Computed values

compound, symmetry, system, functional, remark, result
wurtzite beryllia, -, substitutional antimony on the beryllium site (Sb_{Be}), DFT-HSE06, not converged with the cell's size; an unsure finite-size correction; a charge may not be stable; the host's gap may be too narrow, trap level Et − Ev (4-/5-) 8.90 eV; trap depth Ec − Et (4-/5-) 0.67 eV
β-trisilicon tetranitride, -, "defect pair of hydrogen in an interstitial position and substitutional carbon on the silicon site (H_{i}–C_{Si}), net spin 1 μB at charge 0 and 0 μB at charge -1, in a metastable form at charge -1", DFT-HSE06, one charge is never the lowest (negative U); it has rearranged away from the named sites, acceptor ionization energy (0/-) 4.10 eV; trap depth Ec − Et (0/-) 1.66 eV
Ti on Mo's site beside an adatom of H in free-standing monolayer 2H-MoSe2, -, -, DFT-HSE06, depends on the cell's size; the same atoms are lower as another defect; such values missed their lab check, trap level Et − Ev (+/0) -0.08 eV; donor ionization energy (+/0) 2.05 eV; vacuum-aligned ε(+1/0) -5.80 eV
excess Ag atom in non-crystalline Na2Si2O5, -, mean over cells' lowest sites, HSE06 on r²SCAN geometries, not checked against measurements; a learned potential made the glass, trap level Et − Ev (2+/+) 0.29 eV; trap level Et − Ev (+/0) 4.05 eV; acceptor ionization energy (0/-) 4.28 eV
"nitrogen incorporated in place of oxygen in an amorphous oxide of In, Ga and Zn in the atomic ratio 4:1:1", -, "at an O site originally bonded to In at 2.07 Å, In at 2.10 Å, In at 2.23 Å", DFT-r2SCAN, "a learned potential made the glass; not checked against measurements, and a related check on crystals missed; one site in one model", trap level Et − Ev (+/-) 1.12 eV
4H-carborundum, -, "defect pair of a vacant silicon site and substitutional fluorine on the carbon site (Va_{Si}–F_{C}), on the hexagonal site of Si and the quasi-cubic site of C, net spin 1 μB at charge -2 and 0 μB at charge -3, in a metastable form at charge -3", DFT-r2SCAN, this method missed its lab check, trap level Et − Ev (2-/3-) 2.50 eV; trap depth Ec − Et (2-/3-) 0.10 eV
"adsorbed F atom on suspended monolayer GeS with the puckered, black-phosphorus-like structure", -, -, r²SCAN+rVV10, such values missed their lab check, trap level Et − Ev (+/-) 0.81 eV; trap depth Ec − Et (+/-) 1.17 eV; vacuum-aligned ε(+1/-1) -4.53 eV
Se_Zr defect in a free-standing 1T-ZrSe2 monolayer, -, -, rev-vdW-DF2, such values missed their lab check, trap level Et − Ev (2+/0) -0.71 eV; trap depth Ec − Et (2+/0) 1.16 eV; vacuum-aligned ε(+2/0) -6.47 eV; trap level Et − Ev (0/2-) 0.82 eV; trap depth Ec − Et (0/2-) -0.36 eV; vacuum-aligned ε(0/-2) -4.94 eV
intralayer interstitial H in free-standing monolayer WS2 (2H phase), -, -, r²SCAN+rVV10 + spin-orbit coupling, depends on the cell's size; the same atoms are lower as another defect; such values missed their lab check, acceptor ionization energy (0/-) 1.97 eV; trap depth Ec − Et (0/-) -0.26 eV; vacuum-aligned ε(0/-1) -3.75 eV
excess Sb atom in non-crystalline Al2O3, -, mean over cells' lowest sites, DD-PBE0 on r²SCAN geometries, not checked against measurements; a learned potential made the glass; charge or spin leaves the guest in some cells; an electronic state is unsure, trap level Et − Ev (4+/3+) 1.42 eV
excess Zn atom in non-crystalline CaMgSi2O6, -, mean over cells' lowest sites, HSE06 on r²SCAN geometries, not checked against measurements; a learned potential made the glass, trap level Et − Ev (2+/0) 4.20 eV
rhombohedral barium titanium oxide, No. 160, substitutional carbon on the titanium site (C_{Ti}), DD-RSH-CAM, a charge may not be stable; the carriers may be the host's own, trap level Et − Ev (0/2-) 5.28 eV; trap depth Ec − Et (0/2-) 0.02 eV
extra Ga atom in organosilicate glass (SiCOH) whose bridges are one-quarter CH2, -, mean over cells' lowest sites, PBEsol on r²SCAN geometries, not checked against measurements; the glass is a bond-switching model; inside a band, trap level Et − Ev (3+/+) -0.42 eV
elemental silicon, -, "defect pair of oxygen in an interstitial position and a lattice vacancy (O_{i}–Va_{Si}), in its lowest form at each charge", DFT-HSE06, -, trap level Et − Ev (+/0) 0.03 eV; pressure coefficient of the (+1/0) transition level relative to the valence band maximum -70 meV/GPa; pressure coefficient of EC − ε(+1/0) 52 meV/GPa
HfZrO4, P-1, "interstitial As, an ordered alloy", r²SCAN with HSE06 band edges, a lower state may be missing; the host's gap may be too narrow, trap level Et − Ev (3+/+) 2.83 eV; trap depth Ec − Et (3+/+) 2.54 eV; trap level Et − Ev (+/-) 4.04 eV; trap depth Ec − Et (+/-) 1.34 eV; trap level Et − Ev (-/3-) 4.32 eV; trap depth Ec − Et (-/3-) 1.05 eV
F adatom defect in free-standing monolayer InSe, -, -, rev-vdW-DF2, the same atoms are lower as another defect; such values missed their lab check, trap level Et − Ev (+/0) 0.99 eV; donor ionization energy (+/0) 0.47 eV; vacuum-aligned ε(+1/0) -5.17 eV; acceptor ionization energy (0/-) 0.90 eV; trap depth Ec − Et (0/-) 0.56 eV; vacuum-aligned ε(0/-1) -5.26 eV
monoclinic ZrO2, P21/c, "Se on O's site, on the 4e site with 3 Zr + 1 O neighbours at a mean 2.21 Å", DFT-HSE06, the host's gap may be too narrow, trap level Et − Ev (4+/2+) 1.78 eV; trap depth Ec − Et (4+/2+) 3.49 eV; trap level Et − Ev (2+/0) 2.41 eV; trap depth Ec − Et (2+/0) 2.85 eV
2H-WSe2, P63/mmc, Br on Se's site, DFT-HSE06, not converged with the cell's size; this method missed its lab check, trap level Et − Ev (+/0) 1.23 eV; donor ionization energy (+/0) 0.28 eV
In4AsP3, P-43m, "interstitial Ta, an ordered alloy", G0W0 from r²SCAN + r²SCAN+rVV10 relaxation energies, "a lower state may be missing; spin-orbit coupling matters here, and is left out; less sure for a partly filled d or f shell; not converged with the cell's size; not checked against measurements", trap level Et − Ev (2+/+) 0.99 eV
gallium(III) nitride, -, "iridium in an interstitial position (Ir_{i}), net spin 1 μB at charge 0 and 0 μB at charge -1", DFT-HSE06, -, acceptor ionization energy (0/-) 2.59 eV; trap depth Ec − Et (0/-) 0.62 eV
InGaZnO4, P2/m, "Ga on Zn's site next to a vacancy of O, with its cations ordered, on the O site with 2 Ga + 2 Zn neighbours at a mean 1.99 Å, net spin 1 μB at charge +2 and 0 μB at charge +1, in a metastable form at charge +2", DD-r²SCAN, one charge is never the lowest (negative U); the pair isn't bound at some charges, trap level Et − Ev (2+/+) 2.32 eV; trap depth Ec − Et (2+/+) 1.76 eV
β-gallia, No. 12, "substitutional carbon on the oxygen site (C_{O}), on the O site with 3 Ga neighbours at a mean 1.87 Å, net spin 0 μB at charge 0 and 1 μB at charge -1", DFT-HSE06, -, acceptor ionization energy (0/-) 3.69 eV; trap depth Ec − Et (0/-) 0.52 eV
aluminium nitride (AlN), -, substitutional Bi impurity at the Al site, DD-RSH-CAM, "spin-orbit coupling matters here, and is left out", trap level Et − Ev (2+/+) 2.62 eV; trap depth Ec − Et (2+/+) 3.78 eV; trap level Et − Ev (+/0) 3.34 eV; donor ionization energy (+/0) 3.06 eV
ferroelectric orthorhombic hafnium dioxide, -, "defect pair of a vacant oxygen site and substitutional carbon on the oxygen site (Va_{O}–C_{O}), in its lowest form at each charge", DFT-HSE06, its two charges lie on unlike sites or axes; not checked against measurements, trap level Et − Ev (0/2-) 4.51 eV; pressure coefficient of the (0/-2) transition level relative to the valence band maximum 5 meV/GPa; pressure coefficient of EC − ε(0/-2) 4 meV/GPa
interstitial Ru in a-SiCN:H with 39 at.% H, -, mean over cells' lowest sites, DFT-r2SCAN, not checked against measurements; the glass is a bond-switching model, trap level Et − Ev (2+/+) 0.56 eV; trap level Et − Ev (+/0) 0.93 eV; acceptor ionization energy (0/-) 2.65 eV
zinc-blende BP, F-43m, Ru on B's site, DD-RSH-CAM, less sure for a partly filled d or f shell, trap level Et − Ev (+/0) 1.20 eV; donor ionization energy (+/0) 0.75 eV; acceptor ionization energy (0/-) 1.66 eV; trap depth Ec − Et (0/-) 0.29 eV
rutile stannic oxide, No. 136, substitutional molybdenum on the tin site (Mo_{Sn}), DD-RSH-CAM, less sure for a partly filled d or f shell; the host's gap may be too wide, trap level Et − Ev (2+/+) 1.81 eV; trap depth Ec − Et (2+/+) 2.33 eV; trap level Et − Ev (+/0) 3.31 eV; donor ionization energy (+/0) 0.83 eV
alpha-aluminium oxide, -, carbon in an interstitial position (C_{i}), DFT-HSE06, a lower state may be missing; the host's gap may be too narrow; this method missed its lab check, trap level Et − Ev (-/2-) 5.43 eV; trap depth Ec − Et (-/2-) 2.68 eV
substitutional chlorine on the zirconium sublattice of an unsupported β-ZrNCl monolayer, -, -, r²SCAN+rVV10 + spin-orbit coupling, the same atoms are lower as another defect; an unsure charge correction; such values missed their lab check, trap level Et − Ev (2+/+) -0.14 eV; trap depth Ec − Et (2+/+) 2.33 eV; vacuum-aligned ε(+2/+1) -7.09 eV
rutile MgF2, P42/mnm, interstitial P, DD-RSH-CAM, a lower state may be missing; the host's gap may be too wide; this method missed its lab check, trap level Et − Ev (3+/2+) 7.55 eV; trap depth Ec − Et (3+/2+) 6.66 eV; trap level Et − Ev (2+/+) 7.94 eV; trap depth Ec − Et (2+/+) 6.26 eV; trap level Et − Ev (+/0) 9.20 eV; donor ionization energy (+/0) 5.01 eV
zincblende SiGe, No. 216, "substitutional chromium on the silicon site (Cr_{Si}), an ordered alloy, net spin 2 μB at charge 0 and 3 μB at charge -1", DFT-HSE06, may be a broken-symmetry spin state, acceptor ionization energy (0/-) 0.64 eV; trap depth Ec − Et (0/-) 0.46 eV
bixbyite In2O3, Ia-3, interstitial Ag, r²SCAN with HSE06 band edges, a lower state may be missing; less sure for a partly filled d or f shell; an unsure finite-size correction; the carriers may be the host's own; a charge may not be stable; the host's gap may be too narrow, trap level Et − Ev (3+/2+) 0.47 eV; trap depth Ec − Et (3+/2+) 2.13 eV